Simulation summary

With HSE06+SOC, we obtain for holes in Ba3CaPdO6 (R-3c) a thermopower at 300 K for a doping level of 1e+18 cm⁻³ of 614 μV K⁻¹, a thermopower at 300 K for a doping level of 1e+19 cm⁻³ of 416 μV K⁻¹, a thermopower at 300 K for a doping level of 1e+20 cm⁻³ of 223 μV K⁻¹ and a thermopower at 300 K for a doping level of 1e+21 cm⁻³ of 69 μV K⁻¹.
Calculations on free holes in ordered Hg$_{0.25}$Cd$_{0.75}$S (Pmn2$_1$, no. 31) with HSE06+SOC yield a thermopower at 300 K for a doping level of 1e+18 cm⁻³ of 560 μV K⁻¹, a thermopower at 300 K for a doping level of 1e+19 cm⁻³ of 363 μV K⁻¹, a thermopower at 300 K for a doping level of 1e+20 cm⁻³ of 182 μV K⁻¹ and a thermopower at 300 K for a doping level of 1e+21 cm⁻³ of 63 μV K⁻¹.